ZnSnSbBi, thin (11-20)-oriented layer, about 9 Å thick (on the ordered crystal's own axes), with As for the outermost Bi by BEEF-vdW => valence band maximum below the vacuum level 4.78 eV
CuInO3 (11-20) surface [No. 160], 5.1 Å film by DFT (PBEsol) => valence band maximum below the vacuum level 5.76 eV